First-principles data

* silver fluoride AgF2 (space group Cmce), +0.5% biaxial strain parallel to (010): r2SCAN+D3(BJ) maximum first-shell bond length around silver 2.084 Å, εzz (z normal to the (010) plane) -0.445 %